amorphous In-Zn-O with In:Zn = 1:2, O atom (bonded to 2 In and 2 Zn; 3.47 Å from the defect) at an O vacancy (charge 0; the missing O was bonded to 5 Zn; nearest metals Zn at 1.7 Å, Zn at 1.8 Å, Zn at 2.0 Å, Zn at 2.1 Å and Zn at 2.5 Å) by LAK on r2SCAN geometries (remark: such values missed their lab check; a learned potential made the glass; it may ionize in a larger cell) -> ¹⁷O quadrupolar coupling constant C_Q -3.30 MHz
amorphous phase of TiSi₂O₆, one Cl2 molecule, at one cell's lowest site, centred 3.08 Å from the nearest atom of the undisturbed glass, closest contact Cl to Ti 2.97 Å by r2SCAN+rVV10 (remark: not checked against measurements; a learned potential made the glass; for the intact gas, which may also react with the glass) -> E(host + dissolved gas) − E(host) − E(free gas) -0.71 eV, zero-point energy correction to the solution energy 0.02 eV
amorphous Ga-Zn-O with Ga:Zn = 5:1, Zn atom (bonded to 5 O; to 6 O without the defect; 2.72 Å from the defect) at interstitial H (charge -1; as a hydroxyl; nearest metals Ga at 2.4 Å, Ga at 2.6 Å, Zn at 2.7 Å, Ga at 3.0 Å and Ga at 3.2 Å) by HSE06 on r2SCAN geometries (remark: such values missed their lab check; a learned potential made the glass; metals trap two of the electrons; includes a lasting rearrangement of the glass) -> ⁶⁷Zn quadrupole coupling constant (C_Q) 20.1 MHz
beta-Si₃N₄ [P6₃/m], B_Si–Al_Si complex, charge -1, spin 1/2, about Cs symmetry, nucleus: Al with 4 N at 1.82 to 1.90 Å, part of the defect, 1.9 Å from the atom with the most spin by r2SCAN on HSE06 geometries -> ²⁷Al quadrupolar coupling constant -5.01 MHz, Voronoi spin population of the atom -0.002 electrons
HfO2/SiO2 on Si(110), Hf atom (bonded to 6 O at 1.96 to 2.15 Å; 5.2 Å from the defect's centre; 1.3 Å into the amorphous HfO2 from the SiO2/HfO2 interface nearest the channel's lower face) at interstitial H (charge +1; 0.2 Å into the amorphous SiO2 from the SiO2/HfO2 interface nearest the channel's lower face) in a stack by hybrid DFT (HSE06) (remark: one small model of the interface) -> ground-state IAO charge of Hf 1.58 e
amorphous InGaZnO_x (In/Ga/Zn molar ratio 5/1/3), O atom (bonded to 4 In; 3.03 Å from the defect) at interstitial H (charge +1; as a hydroxyl; nearest metals Ga at 2.3 Å, In at 2.5 Å, Ga at 2.8 Å, In at 2.9 Å and Zn at 3.0 Å) by DFT (r2SCAN) (remark: such values missed their lab check; a learned potential made the glass; includes a lasting rearrangement of the glass; the sign means little, as η is near 1) -> ¹⁷O quadrupolar coupling constant C_Q 1.44 MHz, asymmetry parameter η of the electric field gradient tensor 0.95
substitutional F on the O site in amorphous In-Ga-O (In:Ga = 2:1), at an O site originally bonded to In at 2.12 Å, In at 2.15 Å, In at 2.24 Å, In at 2.26 Å by DD-PBE0 (remark: a learned potential made the glass; not checked against measurements; one site in one model; it settled at another place or with other bonds; includes a lasting rearrangement of the glass) -> Fermi level, counted upwards from the conduction band minimum, at which the ion takes two electrons and parts into a neutral O vacancy and a distant ion (charge +1) 0.85 eV
tetragonal SrTiO3 [I4/mcm], Tc on Ti's site, net spin 3 μB at charge 0 and 2 μB at charge -1 by DD-r2SCAN (remark: depends on the cell's size; may include a distortion of the host itself; from an extrapolated curve; such barriers missed their lab check, and real ones can be far lower) -> classical activation energy for electron capture at charge 0, from the CC diagram 0.06 eV, ΔEb for e⁻ capture (Marcus), initial charge state 0 0.06 eV
zinc-blende GaP [F-43m], Cr on Ga's site, charge 0, spin 3/2, about C3v symmetry, nucleus: Ga with 4 P at 2.35 to 2.36 Å, 3.81 Å from the atom with the most spin, mean of 3 alike by DD-PBE0 on HSE06 geometries (remark: the isotropic part lacks core polarization) -> ⁶⁹Ga isotropic hyperfine coupling 13.5 MHz, axial hyperfine coupling constant b of ⁶⁹Ga (with A∥ = a + 2b) 0.24 MHz
the reaction PH2* → PH* + H* on Si-terminated Mo5Si3(110) by r2SCAN+rVV10//rev-vdW-DF2 (remark: the same calculation in rev-vdW-DF2 missed its lab check; the barrier may be too low, as DFT didn't follow the whole path) -> activation energy from the adsorbed reactant 1.09 eV
amorphous InGaZnO_x (In/Ga/Zn molar ratio 1/1/4), 48 Zn atoms, defect-free, quenched sample 6 by HSE06 on r2SCAN geometries (remark: such values missed their lab check; a learned potential made the glass) -> mean absolute ⁶⁷Zn quadrupolar coupling constant C_Q over all sites 19.6 MHz, average absolute ⁶⁷Zn NQCC (C_Q) across the 43 sites bonded to 4 O atoms 19.8 MHz, average absolute ⁶⁷Zn NQCC (C_Q) across the 5 sites bonded to 5 O atoms 18.3 MHz
Ru₇₂W₁₈N₁₀ in the amorphous state, melt-quenched by DFT (PBEsol) (remark: a learned potential made the glass) -> mass density ρ 13.3 g/cc
SiCl₄(ads) → SiCl₃(ads) + Cl(ads) on iPr-amd-precovered (1.3 nm⁻²) Co/Si-terminated CoSi(100), 1.56 nm² cell, iPr-amd: N,N'-diisopropylacetamidinate by optB88-vdW//rev-vdW-DF2 (remark: the same calculation in rev-vdW-DF2 missed its lab check on clean surfaces' barriers; DFT didn't follow the whole path) -> activation energy from the adsorbed reactant 0.51 eV
bond scission in adsorbed SiClN(CH₃)₂ yielding SiN(CH₃)₂* + Cl* on the Ni/Si termination of NiSi(010) (Miller indices for b < a < c) by RPBE//rev-vdW-DF2 (remark: not checked against measurements) -> reaction energy with each species adsorbed separately 0.19 eV
the reaction RhCp(CO)2* → Rh(cyclo[CCHCHCHCH])(CO)2* + H* on Rh(211) precovered with 7.9 O per nm², 1.78 nm² cell by rev-vdW-DF2 (remark: this method missed its lab check on clean surfaces' barriers; the layer rearranges into a higher form than its reference, and a lower one may exist) -> saddle-point energy with respect to the gaseous reactant -1.34 eV
HF-treated α-cristobalite SiO₂(101), 4.9 single silanols and 2.5 added HF per nm², one impact of a neutral 50 eV Ar atom, incident along the normal, aimed at a point 0.1 Å from the highest Si atom, on a line that passes 0.65 Å from F 0.4 Å above the top and 0.10 Å from Si 1.1 Å below the top, slab at 0 K, at the moment of the greatest force on the projectile by r2SCAN molecular dynamics (remark: one trajectory, not a mean) -> force on the bombarding species 43.7 eV/Å, internuclear distance between the projectile and the closest F atom 1.42 angstrom, projectile depth below the topmost host atom (negative if above) -1.28 angstrom
MgZnO₂ (Pmc21) with 6.25% of the Mg sites occupied by Mo (1.3×10²¹ cm⁻³), ordered alloy, periodic array of neutral dopants, at the undoped r2SCAN lattice, site symmetry 1, no spin-orbit coupling by HSE06 on r2SCAN geometries (remark: not checked against measurements) -> calculated intrinsic band gap of the host material 3.844 eV
pristine Si(001)(2×1), band of the Si-B stretch of BH2 bonded to Si and Sn (one mode per cell) at the reacting site after the step BH3(g) → BH2* + H* (at the two atoms of one dimer (bare Si and bare Sn)), 2.4 nm² cell by DFT (PBEsol) (remark: not checked against measurements; the product may have lower forms; rough, from few k-points) -> total in-plane IR intensity per cell (both components added) 32 km/mol
amorphous InGaZnO_x (In/Ga/Zn molar ratio 5/1/6), In atom (bonded to 6 O at 2.09 to 2.30 Å), defect-free, quenched sample 7 by HSE06 on r2SCAN geometries (remark: such values missed their lab check, which had only other elements; a learned potential made the glass) -> indium-115 quadrupolar coupling C_Q -176 MHz
aminated m-HfO₂(001) (3.8 μ-NH₂ nm⁻², 3.8 μ-OH nm⁻²), F atom (bonded to B; accepting an H bond from N, accepting an H bond from O) of intact adsorbed BF3, coverage 0.95 per nm² by PBEsol ΔSCF on r2SCAN+rVV10 geometries (remark: not checked against measurements; the surface is metastable, as it has a lower form) -> F 1s core-electron binding energy shift (ΔCEBE) relative to F bound to B in an isolated BF₃ molecule -4.10 eV
β-Ga₂O₃ (space group C2/m) doped with 3.2×10²¹ cm⁻³ Mn (8.33% substitution on the Ga sublattice), periodic array of neutral dopants, site beside 6 O, at the undoped r2SCAN lattice, site symmetry m, no spin-orbit coupling by LAK on r2SCAN geometries (remark: not checked against measurements; another form is close in energy, and other methods may prefer it) -> calculated mean position of the second-lowest majority-spin Mn d level in the band gap above the VBM 2.82 eV, calculated bottom of the second-lowest majority-spin Mn d level in the gap (above the valence band edge) 2.62 eV, calculated top of the second-lowest majority-spin Mn d level in the gap (above the valence band edge) 2.92 eV, fractional occupation of the second-lowest majority-channel Mn d level in the gap 0.0 %, share on Mn of the second-lowest majority-spin Mn d level in the gap 66 %
zinc-blende InP, P_In–P_In complex, charge -1, spin 1/2, about C1 symmetry, nucleus: In with 4 P at 2.55 to 2.58 Å, 4.41 Å from the atom with the most spin by PBEsol on HSE06 geometries (remark: this charge is never the stable one) -> Voronoi spin population of the atom 0.028 electrons
CO2 adsorbed on hydroxylated bixbyite In2O3(111), with 3.4 bridging OH per nm², coverage 0.56 per nm², intact by r2SCAN+rVV10 (remark: a bond of the surface opens) -> shortest interfacial O-In bond, adsorbate O to substrate In 2.23 angstrom, shortest interfacial C-O bond, adsorbate C to substrate O 1.40 angstrom, maximum adsorption-induced C–O bond length change 0.086 angstrom
aqueous Si-O scission with F⁻ as the etching species (Si(OSiH₃)F₂-OSiH₃ cluster for SiO₂), 2 further explicit waters, etchant at 1 mol/L, associative path by ωB97M-V/C-PCM//B3LYP-D4 (remark: this method missed its lab check; in ωB97M-V/SMD it lies below a neighboring minimum, so is no barrier from that side) -> Gibbs free energy of the fourth transition state (Si-O bond cleavage) relative to the separated reactants at 25 °C 17.4 kJ mol⁻¹
amorphous Al₂O₃/amorphous In₃GaZn₂O₈ heterostructure, O atom (bonded to 3 Al at 1.79 to 1.94 Å; 4.3 Å from the defect's centre; 4.4 Å into the amorphous Al2O3 from the other interface) at an O vacancy (charge +2; 3.3 Å into the amorphous Al2O3 from the interface) in a stack by r2SCAN ΔSCF on HSE06 geometries (remark: atoms' shifts narrowly missed their lab check; one small model of the interface; includes a wider rearrangement of the stack) -> O 1s core-level shift (CLS) referenced to the same atom in the defect-free cell 1.50 eV
γ-InSe [R3m], point defect Sn_Se, on the 3a site with 3 In neighbours at a mean 2.65 Å by r2SCAN+rVV10 -> Bader charge of the Sn atom in charge state +2 0.95 e
one additional In atom in a densified amorphous SiO₂ network, charge 0, mean over cells' lowest sites by DD-PBE0 on r2SCAN geometries (remark: not checked against measurements; the glass is a bond-switching model) -> E_sol (ref. free In atom) 0.50 eV
the aqueous cleavage of the Si-Si bond of SiH2(SiH3)-SiH3 (a cluster model of silicon) by OH⁻, 1 further explicit water, etchant at 1 mol/L, associative path by PBE0-D3(BJ)/SMD//B3LYP-D4 (remark: this method missed its lab check; the change with temperature is unreliable; the vibrations don't confirm a saddle; with so few waters the barrier may be far off) -> log10 of the pseudo-first-order Eyring rate constant per bond in s⁻¹ at 80 °C and 1 mol/L etchant 6.2
abstraction Ta(CH₃O)₅(g) + O(g) → Ta(CH₃O)₄(HCHO)(g) + OH(g) by PW6B95-D3(BJ)//ωB97X-D3(BJ) (remark: the same calculation in ωB97M-V missed its lab check on transition metals' reaction enthalpies) -> enthalpy of reaction at 298 K -41.6 kJ mol⁻¹
zinc-blende ZnS(110) surface with one H₂S for every top-layer Zn, a third of them dissociated into SH and H, Cl atom (in Cl4Hf; bonded to Hf, and to Zn of the surface) of reacted HfCl4 (turned into Cl4H2HfS (with H2S from the slab, on S and Zn)), coverage 0.82 per nm² by PBEsol ΔSCF on r2SCAN+rVV10 geometries (remark: not checked against measurements; the surface is metastable, as it has a lower form; other products may be lower) -> Cl 2p3/2 core-electron binding energy shift (ΔCEBE) relative to Cl bound to Hf in an isolated HfCl₄ molecule -2.56 eV
reaction Mo((CH3)3CN)2(N(CH3)2)2* → Mo((CH3)3CN)2(CH3NCH2)(N(CH3)2)* + H* on Si-terminated tetragonal MoSi2(112) precovered with 3.6 I per nm², 1.65 nm² cell by harmonic transition-state theory on RPBE//rev-vdW-DF2 (remark: may be too fast, as any rise to the separated fragments isn't counted; the reactant is unbound in this method, so this means little) -> decadic logarithm of the forward rate coefficient in s⁻¹ at 200 °C -2.2, decadic logarithm of the forward rate coefficient in s⁻¹ at 300 °C 0.5, decadic logarithm of the forward rate coefficient in s⁻¹ at 400 °C 2.5
monoclinic P21/c HfO₂ co-doped with Si (6.25%) and Sn (6.25%) on the cation sublattice, stress-free, one quasi-random Hf28Si2Sn2O64 cell by HSE06 on r2SCAN+rVV10 geometries (remark: not checked against measurements; the polar phase is strongly distorted) -> total energy difference with respect to the polar Pca2_1 polymorph -44.6 meV per formula unit